Calculated properties

Crystal & Case & Functional & Remark & Bulk value of the average out-of-plane cation–anion polar shift [Å] \\
\hline
wurtzite-phase Al0.67Sc0.33N (0001) layer between two grounded Ti-terminated TiN (111) contacts & 8 cation planes thick, ordered alloy with zigzag chains of the rarer cation, rock-salt TiN strained to fit the film, abrupt single-domain model, with Sc in place of all the outermost cations at its top interface, polarized away from the top interface & r2SCAN+rVV10 & not checked against measurements & 0.50 \\